In the lab, unstrained NbO2 (tetragonal, I41/a) shows a density of 5.9 g/cm³ (theoretical density). PBEsol predicts that NbO2 (I41/a) (+1.5% biaxial strain in the (001) plane) has a lattice parameter along the a axis of 9.745 Å, a lattice constant c of 5.914 Å, a D_calc of 5.909 g/cm^3, a mean nearest-neighbor separation of 1.960 Å, a shortest Nb–X distance (X in the first shell) of 1.938 Å and a d_max from Nb to its first coordination shell of 2.170 Å.
Experiment gives CoFe (wairauite, Pm-3m) a density of 8.23 g/cm³ (calculated from X-ray cell). PBE gives CoFe (P-6m2) (remark: doubtful) a lattice parameter along the a axis of 2.455 Å, a lattice constant c of 3.916 Å, a D_calc of 9.322 g/cm^3 and a mean nearest-neighbor separation of 2.417 Å.
PBE gives Fe4MnB2Si (I4/mcm, No. 140) a lattice parameter along the a axis of 5.524 Å and a lattice constant c of 10.27 Å.
PBEsol gives In3CoLu2 (P63/mmc, No. 194) a lattice parameter along the a axis of 5.748 Å, a lattice constant c of 8.648 Å, a D_calc of 10.11 g/cm^3, a mean nearest-neighbor separation of 2.852 Å, a shortest In–X distance (X in the first shell) of 2.714 Å and a d_max from In to its first coordination shell of 3.331 Å.
PBE gives ScGaO3 (P63/mmc) a lattice parameter along the a axis of 3.324 Å, a lattice constant c of 11.89 Å, a D_calc of 4.746 g/cm^3 and a mean nearest-neighbor separation of 1.992 Å.
When unstrained CrSe2 (octahedral coordination, P-3m1) is measured, a = 3.399, c = 5.915 Å. rev-vdW-DF2 predicts that 1T-chromium diselenide (biaxial ε_∥ = -3%, (0001) plane) has a lattice parameter along the a axis of 3.382 Å, a lattice constant c of 5.832 Å, a D_calc of 6.036 g/cm^3, a mean nearest-neighbor separation of 2.462 Å, a shortest Se–X distance (X in the first shell) of 2.462 Å and a d_max from Se to its first coordination shell of 2.462 Å.
PBEsol predicts that ordered Zn0.5Hg0.5S (P-4m2, No. 115) has a lattice parameter along the a axis of 3.941 Å, a lattice constant c of 5.689 Å, a D_calc of 6.205 g/cm^3, a mean nearest-neighbor separation of 2.385 Å, a shortest S–X distance (X in the first shell) of 2.336 Å and a d_max from S to its first coordination shell of 2.531 Å.
PBE predicts that WGeSiO6 (P2, No. 3) has a lattice parameter along the a axis of 4.687 Å, a cell parameter along the b axis of 6.453 Å, a lattice constant c of 5.338 Å, a D_calc of 4.267 g/cm^3, a mean nearest-neighbor separation of 1.705 Å and an angle between the a and c axes of the conventional cell of 113.5 deg.
PBEsol predicts that Al5InP2As4 (Pmm2, No. 25) has a lattice parameter along the a axis of 4.008 Å, a cell parameter along the b axis of 4.017 Å, a lattice constant c of 17.03 Å, a D_calc of 3.702 g/cm^3 and a mean nearest-neighbor separation of 2.437 Å.
Experiment gives AlSb (F-43m) at ambient pressure a density of 4.26 g/cm³ (300 K). PBE predicts that wurtzite aluminum antimonide (at 0.5 GPa) has a lattice parameter along the a axis of 4.380 Å, a lattice constant c of 7.209 Å, a D_calc of 4.124 g/cm^3, a mean nearest-neighbor separation of 2.687 Å and an avg. NN distance at the Al site (4 neighbors) of 2.689 Å.
PBE+U gives Al10Cu2Gd (Cmcm, No. 63) a lattice parameter along the a axis of 9.151 Å, a cell parameter along the b axis of 10.25 Å and a lattice constant c of 9.273 Å.
PBE predicts that NiCoMn2 (Pmmm, No. 47) (biaxial ε_∥ = +0.75%, (100) plane) has a lattice parameter along the a axis of 2.509 Å, a cell parameter along the b axis of 3.581 Å, a lattice constant c of 5.061 Å, a D_calc of 8.308 g/cm^3, a mean nearest-neighbor separation of 2.504 Å and a shortest Ni–X distance (X in the first shell) of 2.509 Å.
PBE predicts that Au2LiSb2 (I4/mmm, No. 139) (at 2 GPa) (remark: doubtful) has a lattice parameter along the a axis of 4.345 Å, a lattice constant c of 12.83 Å, a D_calc of 8.832 g/cm^3, a shortest Au–X distance (X in the first shell) of 2.802 Å, a d_max from Au to its first coordination shell of 2.802 Å and a volume change of -5.838 %.
PBE gives CuIn (P4/mmm) a lattice parameter along the a axis of 3.122 Å, a lattice constant c of 3.662 Å, a D_calc of 8.296 g/cm^3 and a mean nearest-neighbor separation of 2.868 Å.
PBE+U predicts that SrV3O8 (P21/m) has a lattice parameter along the a axis of 7.599 Å, a cell parameter along the b axis of 5.640 Å, a lattice constant c of 8.178 Å and an angle between the a and c axes of the conventional cell of 110.5 deg.
r2SCAN gives 2H-Si0.5Ge0.5 (biaxial ε_∥ = +4.5%, (0001) plane) a lattice parameter along the a axis of 4.090 Å, a lattice constant c of 6.400 Å, a D_calc of 3.608 g/cm^3, a mean nearest-neighbor separation of 2.432 Å, a shortest Ge–X distance (X in the first shell) of 2.432 Å and a d_max from Ge to its first coordination shell of 2.483 Å.